DFT results

At the LDA level, a freestanding sheet of SnSSe (remark: doubtful: the gap is so narrow that the bands may be crossed or inverted) shows a calculated direct band gap of 0.449 eV.
At the PBEsol level, Co2PtNiSi4 [Pm, no. 6] (-3% biaxial strain in the (001) plane) shows a N(E) within ~0.2 eV of EF of 0.259 states/eV per atom, a strain-induced change in total energy of 27.19 meV/atom and a mean in-plane stress σ∥ (positive = tensile) of -11.96 GPa.
According to PBE+U, RbPtCrF7 [Cmcm, no. 63] has a magnetization M of 0.40 μB per atom.
According to PBEsol, Li2AgCl3 [Immm, no. 71] has a K0 of 41 GPa.
According to PBEsol, YAlO3 [R-3c, no. 167] (+1% uniaxial strain along [0001]) (remark: without LO-TO splitting) has a highest-frequency Γ mode without LO–TO splitting of 757 1/cm.
According to LDA, Fe [I4/mmm, no. 139] (remark: doubtful) has a N(E) within ~0.4 eV of EF of 1.583 states/eV per atom and a largest local spin magnetic moment μ_spin of 0.001 μ_B. In experiments on Fe (γ (fcc)), the ordered moment is 0.7 μB (for Fe, precipitates in fcc copper, 1.5-4.6 K, neutron diffraction).
At the PBEsol+D3 level, a freestanding sheet of Sb2Se3 shows an IP of 5.11 eV.
At the PET-OMAD-S (machine-learned potential) level, WO3 [Pm-3m, no. 221] shows a K0 of 234 GPa. Experiment gives WO3 (P21/c) a bulk modulus of 27 GPa.
According to PBE, YInGeSiO7 [P1, no. 1] (+2% biaxial strain in the (001) plane, other dimensions held) (remark: doubtful) has a mh* (harmonic average over directions) of 2.299 m_e.
At the GFN1-xTB (tight binding) level, ordered Sc0.25Ga0.75N [Pm-3m, no. 221] (+1.5% biaxial strain in the (110) plane) shows a V/N of 10.0 A^3/atom.
According to PBE, InGa4AlSb6 [Cm, no. 8] has a lattice parameter along the a axis of 14.75 Å, a b of 4.447 Å, a c lattice constant of 12.58 Å, a volumetric mass density of 5.122 g/cm^3, an average nearest-neighbor distance of 2.703 Å and a cell angle beta (conventional cell) of 115.2 degrees.
According to r²SCAN+rVV10, FeCo2Ni [C2/m] (+3% uniaxial strain along [010]) has a calculated band-gap energy of 0.00 eV.